[r2SCAN on HSE06 geometries] monoclinic HfO2 [P21/c], Sn on Hf's site next to Y on Hf's site, charge 0, spin 1/2, about C1 symmetry, nucleus: Hf with 7 O at 2.03 to 2.20 Å, 2.2 Å from the atom with the most spin (remark: the isotropic part lacks core polarization): A_iso(¹⁷⁷Hf) = -10.4 MHz, ¹⁷⁷Hf anisotropic hyperfine parameter b (A∥ = a + 2b) = -0.50 MHz